At the DFT-r2SCAN level, InGaZnO4 (space group R3m) with 1.56% H substitution on the O sublattice (7.7×10²⁰ cm⁻³) (crystal with Ga and Zn in separate layers, periodic array of neutral dopants, site beside 1 Ga and 3 Zn, at the undoped r2SCAN lattice, no spin-orbit coupling) (remark: the same calculation in HSE06 missed its lab check) shows a computed change in the gap between the host-like VBM and CBM on doping of 0.156 eV.
At the DFT-r2SCAN level, Ge (Fd-3m) with Si on 3.12% of the Ge sites (1.4×10²¹ cm⁻³) (periodic array of neutral dopants, at the undoped r2SCAN lattice, no spin-orbit coupling, conduction band edge taken at L) (remark: the same calculation in HSE06 missed its lab check; the band edge that is followed isn't the host's outermost in this method) shows a computed change in the gap between the host-like VBM and CBM on doping of 0.026 eV.